{"formula": "tetragonal ZrHf3O8", "sg": "P-4m2, #115", "case": "-1% (001) biaxial strain", "xc": "r²SCAN", "unit-cell edge length a [Å]": 3.536, "cell length c [Å]": 10.42, "volumetric mass density [g/cm3]": 9.620, "nearest-neighbor distance averaged over all atoms [Å]": 2.047, "minimum first-shell distance around Zr [Å]": 2.057, "longest center-to-vertex distance in the Zr coordination polyhedron [Å]": 2.057}
{"formula": "monoclinic Al2Ag2S3Te", "sg": "C2, #5", "case": "[001] axis strained uniaxially by +1.6%", "xc": "evGW0@r2SCAN", "calculated minimum direct band gap [eV]": 2.928}